DFT results

crystal	space group	case	theory	remark	formation enthalpy [eV]
ordered AlTa0.5Nb0.5O4	C2, no. 5	V_O (q = 0) (site 1 of 4), 24-atom cell, from the pure elements	HSE06 hybrid DFT	doubtful: it includes the strain energy of another functional's geometry	5.61